- Sc2Pt3Sn in P-3m1, #164: r2SCAN cell volume per atom 18 Å3/atom
- Mg3La4Co2 in P2/m, #10: HSE06 (remark: doubtful: it includes the strain energy of another functional's geometry) ΔEf 0.0 eV/atom
- Rb2MnI6 in Fm-3m, #225: PBEsol (remark: doubtful: the moment doesn't fit the electron count, so bands are partly filled on this k-mesh) largest local magnetic moment (spin contribution) 3.258 μB
- FrMnBr3(10-10) in P63/mmc, #194, slab thickness = 19.8 Å: HSE06 (remark: not the ground state) surface energy 0.1 J/m^2